Computed values

Within SCAN, ordered Cs₀.₇₅Rb₁.₂₅Se in Pm, #6 is found to have a conduction-band effective mass of 0.30 m₀.
ordered MgSn₀.₅Si₀.₅As₂ in I4̄, #82 was studied in LAK, where its conduction-band effective mass equals 0.14 m₀.
Within PBEsol, Ca₂O₄Si in Pbam, #55 is found to have a conduction-band effective mass of 0.50 m₀.
Ba₃Bi₄O₉ in R32, #155 was studied in GAM, where its conduction-band effective mass equals 1.86 m₀.